Ag₃FO₄S (P4̄3m, no. 215), -1% [110] uniaxial strain by HSE06 hybrid DFT => average volume per atom 14.4 Å3/atom
SrNbNO2 (Ima2) by DFT (PBEsol) => average volume per atom 13.0 Å3/atom